DFT results

pristine RuO2(110), reaction aniline → C6H6N* + H* (by C-H scission), 1.18 nm² of surface per supercell | RPBE//r2SCAN+rVV10 (remark: not checked against measurements; its electronic state is in doubt; r2SCAN+rVV10's magnetism here may be an artefact) | reaction energy to the adsorbed products, relative to the separated reactants: -0.74 eV
4H-silicon carbide, silicon-on-carbon antisite next to silicon-site vanadium, 4H polytype, charge +1, C3v symmetry, atom: the defect's Si, with 3 Si and 1 V as neighbours | DFT-r2SCAN | ωE (stiffest axis, all other atoms clamped): 466 1/cm | second-highest vibrational wavenumber from the single-atom partial Hessian (all other atoms frozen): 459 1/cm | lowest vibrational wavenumber from the single-atom partial Hessian (all other atoms frozen): 457 1/cm
carbon (Fd-3m), potassium interstitial, in the lowest-lying minimum on its diffusion path | DFT-r2SCAN (remark: this method missed its lab check) | P_min (q = +1, EF at VBM), lowest principal value of the elastic dipole tensor Pij (P > 0 for expansion): 18.7 eV | middle principal elastic dipole moment at charge +1, Fermi level at VBM (sign convention: positive expands the crystal): 18.7 eV | maximum eigenvalue of the elastic dipole tensor Pij for q = +1 and EF = E_VBM (positive = expansive): 120.4 eV
methylated amorphous SiO2 with 2.8 × 10¹⁴ Si-CH3/cm² and 1.4 × 10¹⁴ OH/cm² (SiOCH model), reaction O-H* + TiCl4 → O-TiCl3* + HCl, 1.45 nm² of surface per supercell | r2SCAN+rVV10 (remark: one patch of a glass that a learned potential made; the slab may have a lower form) | dTS(H–Cl) of the bond formed in the reaction: 1.49 Å | dTS(Ti–O) of the bond formed in the reaction: 1.92 Å | O–H separation at the saddle point for the bond that breaks: 1.27 Å | Ti–Cl separation at the saddle point for the bond that breaks: 2.70 Å | minimum possible magnitude of the transition state's imaginary frequency: 616 1/cm | ZPE correction to the transition-state energy, relative to the separated reactants: -0.12 eV
reaction Rh(cyclo[CH2CH2CHCHCH2CHCHCH])(acac)* → Rh(acac)* + cyclo[CH2CH2CHCHCH2CHCHCH]* on Rh(111), acac: acetylacetonate | harmonic transition-state theory on rev-vdW-DF2 (remark: this method missed its lab check on barriers; the path may rise further; only an estimate, as no saddle converged) | log10(kf/s⁻¹) at 200 °C: -2.9 | log10(kf/s⁻¹) at 300 °C: 0.2 | log10(kf/s⁻¹) at 400 °C: 2.4 | lg(k_rev/s⁻¹) at 300 °C, site-normalised, unit coverages: 2.4
Al(C2H5)3F adsorbed on Al-terminated RuAl(100) | optB88-vdW//rev-vdW-DF2 (remark: the same calculation in rev-vdW-DF2 missed its lab check; some starts fell apart, so it may be short-lived) | formation energy (reference phases: Al(s), CH4(g), HF(g), H2(g)): 0.15 eV
gaseous NbCl2⁻, triplet, anion of: niobium dichloride | r2SCAN-D4//ωB97X-D3(BJ) (remark: the singlet is spin-contaminated, so the true gap is probably about twice this; a ground state's spin is unsure) | ΔE(triplet → singlet) excluding zero-point energy: -0.03 eV
aqueous germanium–hydrogen bond oxidation in the Ge(SiH3)(OH)2–H cluster model of SiGe with H2O2 as the oxidant, single-step oxidation in 1 M etchant, 3 extra water molecules treated explicitly | ωB97M-V/C-PCM//B3LYP-D4 (remark: this method missed its lab check; B3LYP-D4 and ωB97M-V disagree, so the saddle may be misplaced; probably too high, as this functional overestimates saddles with a long O-O bond; ωB97M-V's barriers for Ge and SiGe are far above those from measured etch rates) | ΔG‡ at 25 °C (maximum rise in G from the reactants or any prior minimum): 159.2 kJ/mol | base-10 logarithm of the per-bond Eyring rate in s⁻¹ at 25 °C and an etchant concentration of 1 mol L⁻¹: -15.1
vapor-phase RhF(NH2) splitting into neutral RhF and NH2 fragments | ωB97M-V//ωB97X-D3(BJ) (remark: not checked against measurements; a ground state's spin is unsure) | bond strength (BDE, 0 K): 2.68 eV
oxygen vacancy with incorporated sulfur near the interface between amorphous HfO2 and the amorphous InGa3Zn2O8 beneath it, at a depth of 0.7 Å in amorphous InGa3Zn2O8 from interface 1 | DFT-HSE06 (remark: one site in one model; includes a wider rearrangement of the stack; not checked against measurements) | binding energy of S relative to a free S atom (positive if bound), charge state +1 before and after binding: 3.36 eV | binding energy of S relative to a free S atom (positive if bound), charge state 0 before and after binding: 4.17 eV
polar orthorhombic (Pca21) ZrO2 with Ca on 3.12% of the cation sites and Nb on 6.25% of the cation sites, cell and ions relaxed to zero stress, single Zr29Nb2CaO64 SQS cell, single-domain state, 1 along the long axis, 3 along P measured from the fluorite phase | DFT-r2SCAN (remark: not checked against measurements) | e33: -1.49 C/m² | e31: -2.20 C/m² | e32: -1.97 C/m² | e15: -0.32 C/m² | e24: 0.80 C/m²
O_N in the TiN(111)–m-HfO2(001)–TiN(111) capacitor stack, 0.8 Å from the electrode's outermost atomic layer at interface 1, bonded to 6 Ti, 6.3×10¹³ cm⁻² | DFT-r2SCAN (remark: one site in one model; the defect moves or rebonds away from this site) | shortest bond length of the O atom, to Ti: 1.91 Å | Bader partial charge of O: -1.37 e
gas-phase reaction Ti(OMe)3(OiPr) → TiH(OMe)3 + Me2CO | PBE0-D3(BJ) (remark: not checked against measurements) | reaction enthalpy change, ΔH_rxn (298 K): 202.0 kJ/mol | entropy of reaction, ΔS_rxn (T = 298 K, P = 1 bar): 170 J/(mol K)
Cu2Cd Laves phase (P63/mmc) | RPBE (remark: not checked against measurements) | λ: 0.301 | transport e-ph coupling strength in the a direction, λtr,a: 0.292 | λtr,c: 0.301 | ωln (log-averaged phonon frequency): 10.9 meV
amorphous HfO2 with 6.7 OH/nm², reaction O-H* + HfCp(NMe2)3 → O-Hf(C5H5)(NMe2)2* + HNMe2 (HfCp(NMe2)3 = (cyclopentadienyl)tris(dimethylamido)hafnium) at a full inhibitor layer of methanesulfonic acid (bound by MeSO3H + OH* → CH3SO3* + H2O; 4.2 per nm²), less one molecule per cell,, 1.19 nm² of surface per supercell | optB88-vdW//r2SCAN+rVV10 (remark: not checked against measurements; a spectator ligand has slipped on or left its metal; an unconfirmed saddle; one patch of a glass that a learned potential made; the reference layer relaxed to a lower form) | energy of the transition state with respect to the separated reactants: 0.34 eV | barrier height measured from the adsorbed state: 1.47 eV | inhibitor-induced shift in transition-state energy (inhibited minus uninhibited surface, each at its best site): 2.08 eV
180° domain wall on (100) in ferroelectric orthorhombic Pca2_1 HfO2 with H substituted for O at the wall, with the tetragonal pattern reversed and the polar layers in register, charge +1, defect at (0.25, 0.75, 0.25) of the non-polar parent's cell, 3-fold O site, one defect per 51 Å² of wall, wall moving with oxygen crossing the cation plane | r2SCAN on r2SCAN+rVV10 geometries (remark: not checked against measurements) | Eb of the pristine domain wall (same wall area): 0.090 eV
Si27C18O45H54 model of porous organosilicate glass (SiCOH) with two methyls for every three silicon atoms, one CO2 molecule, guest stationary in the most stable position of one cell, its centre 2.64 Å from the nearest atom of the empty glass, nearest guest–host pair O–H at 2.58 Å | r2SCAN+rVV10 (remark: the glass is a bond-switching model) | 7th highest harmonic frequency of the guest (host atoms fixed): 80 1/cm | 8th highest harmonic frequency of the guest (host atoms fixed): 50 1/cm | 9th highest harmonic frequency of the guest (host atoms fixed): 50 1/cm
dissociation of C2H5⁻ into CH3CH and H⁻ in the gas phase, parent molecule: ethyl radical | ωB97M-V//ωB97X-D3(BJ) (remark: not checked against measurements; a ground state's spin is unsure; more diffuse functions might bind the anion more; the ion is at best metastable) | dissociation energy (T = 0 K): 3.58 eV
amorphous In2O3, O atom (bonded to 3 In; 2.85 Å from the defect) at an O vacancy holding one H (charge +1; as H on metal; the missing O was bonded to 3 In; nearest metals In at 2.0 Å, In at 2.2 Å, In at 2.5 Å, In at 3.2 Å and In at 3.7 Å) | HSE06 on r2SCAN geometries (remark: such values missed their lab check; a learned potential made the glass) | C_Q (e²qQ/h) of ¹⁷O: 4.51 MHz
short-circuited SrRuO3/PbTiO3/SrRuO3 (001) capacitor with a tetragonal P4mm film and RuO2-terminated electrodes, thickness 17 cation planes, terminated by PbO, in-plane biaxial strain -1%, SrRuO3 in the cubic perovskite structure strained to match the ferroelectric, abrupt junctions, single-domain state | PBEsol with a finer k-mesh on r2SCAN+rVV10 geometries (remark: the same calculation in r2SCAN+rVV10 missed its lab check; sensitive to spin; carriers spilled into the film in r2SCAN+rVV10, so barriers and fields reflect a pinned band edge, not the interface; includes any change in the interface's bonding) | n-type SBH difference between polarization states (away from minus toward the electrode): 1.22 eV
hydroxylated (-111) surface of monoclinic ZrO2 with 4.5 bridging OH groups per nm², C atom (in C6H18N3Zr; bonded to 3 H and N; one of 6 alike) of the adsorbed product of the step O-H* + Zr(NMe2)4 → O-Zr(NMe2)3* + HNMe2, coverage = 0.75/nm2 | HSE06 ΔSCF on r2SCAN+rVV10 geometries (remark: not checked against measurements; the product may have lower forms) | C 1s core-level shift relative to C bonded to 3 H and N in gas-phase Zr(NMe2)4: -0.88 eV
gas-phase reaction Ti(N(CH3)2)4 → TiH(N(CH3)2)3 + CH3NCH2 | optB88-vdW//PBE0-D3(BJ) (remark: not checked against measurements) | molar enthalpy of reaction at 298 K: 187.4 kJ/mol
fourth transition state in the aqueous cleavage of the Ge-Si bond of Ge(SiH3)F2-SiH3 (a cluster model of SiGe) by HF2⁻, 3 further explicit waters, etchant at 1 mol/L, associative path; at this point: Ge-Si breaks | B3LYP-D4/C-PCM | Ge–Si_LG distance (LG: leaving group): 3.373 Å | imaginary frequency magnitude: 100 1/cm
alpha-germanium, sodium at a substitutional site | r2SCAN with HSE06 band edges (remark: an unsure finite-size correction; spin-orbit coupling matters here, and is left out; a charge may not be stable; this method missed its lab check) | (-1/-3) transition level above the valence band: 0.60 eV | (-1/-3) transition level below the conduction band: 0.16 eV
pristine Ru(0001), reaction HfCp(NMe2)3 → Hf(C5H5)(NMe2)2* + NMe2* (HfCp(NMe2)3 = (cyclopentadienyl)tris(dimethylamido)hafnium) at a full inhibitor layer of CF3COOH (bound by CF3COOH → C2O2F3* + ½ H2; 6.3 per nm²), 1.57 nm² of surface per supercell | rev-vdW-DF2//r2SCAN+rVV10 (remark: not checked against measurements; a surface atom is drawn up, over an unknown barrier; its electronic state is in doubt; the top may be a constrained point on the way into the layer) | energy of the transition state with respect to the separated reactants: 6.06 eV | inhibitor-induced shift in transition-state energy (inhibited minus uninhibited surface, each at its best site): 7.84 eV
shorted thin-film capacitor of wurtzite-structured AlN(0001) with O-terminated RuO2(100) as top and bottom electrodes, 8 cation planes thick, rutile RuO2 strained to fit the film, single domain, planes counted from the interface that the polarization points away from | r2SCAN+rVV10 (remark: not checked against measurements; an electrode reconstructed; an interface reacted) | cation–anion polar displacement along the film normal in cation plane 7: 0.56 Å | cation–anion polar displacement along the film normal in cation plane 8: 0.39 Å
aqueous oxidation of the Si-Si bond of Si(SiH3)(CH3)(OH)-SiH3 (a cluster model of silicon with carbon) by peracetic acid, explicit solvation by 3 extra H2O, etchant conc. 1 M, nonconcerted oxidation, alternate mechanism to the lowest found | LC-ωPBE-D3(BJ)/SMD//B3LYP-D4 (remark: this method missed its lab check) | ΔG‡ at 25 °C (maximum rise in G from the reactants or any prior minimum): 113.4 kJ/mol
amorphous In-Ga-Zn oxide (In:Ga:Zn = 1:1:2), H atom (neighbours Ga at 1.66 Å (which has 4 O), In at 2.17 Å (4 O); nearest O at 2.38 and 2.51 Å) at an O vacancy holding one H (charge 0; as H on metal; the missing O was bonded to 2 Ga and 1 Zn; nearest metals Ga at 1.9 Å, Zn at 2.5 Å, Ga at 2.7 Å, Zn at 3.1 Å and Zn at 3.2 Å) | DFT-r2SCAN (remark: a learned potential made the glass; this form is never the stable one in HSE06) | s contribution to the local spin moment in the PAW sphere: 0.004 electrons
O-deficient, In-doped monoclinic Hf0.5Zr0.5O2 (P21/c), 18.8% of cation sites holding In and 4.69% of O sites empty for charge neutrality, fully relaxed Hf13Zr13In6O61 supercell, one special quasi-random structure | r2SCAN+rVV10 | average Bader charge of In: 2.00 e | average Bader charge of Hf: 2.71 e | average Bader charge of Zr: 2.68 e | average Bader charge of O: -1.34 e
bond scission of adsorbed CH3CCH that gives CH3CC* and H* on cobalt (0001) | optB88-vdW//rev-vdW-DF2 (remark: the same calculation in rev-vdW-DF2 missed its lab check) | reaction barrier measured from the adsorbed reactant: 0.94 eV | apparent activation barrier, referenced to the gas-phase reactant: -1.72 eV
gas-phase dissociation NbO(OMe)⁻ → NbO⁻ + OCH3 | ωB97M-V//ωB97X-D3(BJ) (remark: not checked against measurements; a ground state's spin is unsure) | dissociation energy (T = 0 K): 4.06 eV
Al on Mo's site in a stack of amorphous Al2O3 between Mo(110) electrodes, interface 1, first electrode layer from the oxide, 3 aluminum and 10 molybdenum neighbours, N = 8.9×10¹³ cm⁻² | DFT-r2SCAN (remark: one site in one model; only its sign was checked against measurements) | change in electron barrier height, ΔΦB,n (positive = higher EWF): -0.21 eV